Simulation summary

When the elementary step SiCH3(ads) + H(ads) → CH4(ads) + Si(ads) on Mo(110) is calculated with harmonic transition-state theory on rev-vdW-DF2 (remark: this method missed its lab check on barriers; only an estimate, as no saddle converged), the log10 of the forward reaction rate per site in s⁻¹ at unit coverages and 200 °C is -3.5, the log10 of the forward reaction rate per site in s⁻¹ at unit coverages and 300 °C is -0.8, the log10 of the forward reaction rate per site in s⁻¹ at unit coverages and 400 °C is 1.1 and the log10 of the reverse reaction rate per site in s⁻¹ at unit coverages and 300 °C is 4.3. When the reaction Mo((CH3)3CN)2(N(CH3)2)(NH)* → Mo((CH3)3CN)2(N(CH3)2)N* + H* on Mo/N-terminated β-Mo2N(001) is calculated with harmonic transition-state theory on r²SCAN+rVV10//rev-vdW-DF2 (remark: the same calculation in rev-vdW-DF2 missed its lab check on barriers; the program warned about an electronic state), the log10 k_fwd (s⁻¹) at 200 °C is 1.0, the log10 k_fwd (s⁻¹) at 300 °C is 3.1, the log10 k_fwd (s⁻¹) at 400 °C is 4.6 and the log10 of the reverse reaction rate per site in s⁻¹ at unit coverages and 300 °C is 2.8. When the reaction Si2H6* → 2 SiH3* on Si-terminated NiSi2(111) precovered with 3.3 acac per nm² (1.54 nm² cell, acac: acetylacetonate) is calculated with harmonic transition-state theory on optB88-vdW//rev-vdW-DF2 (remark: the same calculation in rev-vdW-DF2 missed its lab check on clean surfaces' barriers), the log10 k_fwd (s⁻¹) at 200 °C is -4.0, the log10 k_fwd (s⁻¹) at 300 °C is -1.5, the log10 k_fwd (s⁻¹) at 400 °C is 0.3, the log10 of the reverse reaction rate per site in s⁻¹ at unit coverages and 300 °C is -4.7 and the decadic logarithm of the reactive sticking coefficient at 300 °C in the absence of blocking by the layer is -12.7. We ran harmonic transition-state theory on rev-vdW-DF2 on scission of surface-bound CH3C(C)C(CH)CH3 into surface-bound CH3C(C)CCH3 and CH on Ru(0001) (remark: this method missed its lab check on barriers) and found that its log10 k_fwd (s⁻¹) at 200 °C is 4.9, its log10 k_fwd (s⁻¹) at 300 °C is 6.4, its log10 k_fwd (s⁻¹) at 400 °C is 7.4 and its log10 of the reverse reaction rate per site in s⁻¹ at unit coverages and 300 °C is 5.8. We ran harmonic transition-state theory on optB88-vdW//rev-vdW-DF2 on AlH(Me-amd)* decomposition to AlH* and Me-amd* on Cu(111) (Me-amd: N,N'-dimethylacetamidinate) (remark: the same calculation in rev-vdW-DF2 missed its lab check on barriers; DFT didn't follow the whole path) and found that its log10 k_fwd (s⁻¹) at 200 °C is -0.7, its log10 k_fwd (s⁻¹) at 300 °C is 1.5, its log10 k_fwd (s⁻¹) at 400 °C is 3.0 and its log10 of the reverse reaction rate per site in s⁻¹ at unit coverages and 300 °C is 11.8. When the reaction W(CH3)3(CH)* → W(CH3)2(CH)* + CH3* on W(110) is calculated with harmonic transition-state theory on r²SCAN+rVV10//rev-vdW-DF2 (remark: the same calculation in rev-vdW-DF2 missed its lab check on barriers), the log10 k_fwd (s⁻¹) at 200 °C is 10.9, the log10 k_fwd (s⁻¹) at 300 °C is 11.3, the log10 k_fwd (s⁻¹) at 400 °C is 11.5 and the log10 of the reverse reaction rate per site in s⁻¹ at unit coverages and 300 °C is 3.4. When the reaction Ir(C2H4)(Cp)* → Ir(Cp)* + C2H4* on Ir(211) is calculated with harmonic transition-state theory on r²SCAN+rVV10//rev-vdW-DF2 (remark: the same calculation in rev-vdW-DF2 missed its lab check on barriers), the log10 k_fwd (s⁻¹) at 200 °C is 11.3, the log10 k_fwd (s⁻¹) at 300 °C is 11.7, the log10 k_fwd (s⁻¹) at 400 °C is 12.0 and the log10 of the reverse reaction rate per site in s⁻¹ at unit coverages and 300 °C is 2.3. We ran harmonic transition-state theory on rev-vdW-DF2 on N,N'-dimethylacetamidinate (Me-amd) dissociation Al(Me-amd)(C2H5)* → Al(C2H5)* + Me-amd* on Al/Ir-terminated IrAl(110) (Me-amd: N,N'-dimethylacetamidinate) (remark: this method missed its lab check on barriers; the saddle has no imaginary mode on a rigid slab) and found that its log10 k_fwd (s⁻¹) at 200 °C is 10.7, its log10 k_fwd (s⁻¹) at 300 °C is 11.1, its log10 k_fwd (s⁻¹) at 400 °C is 11.4 and its log10 of the reverse reaction rate per site in s⁻¹ at unit coverages and 300 °C is 9.8.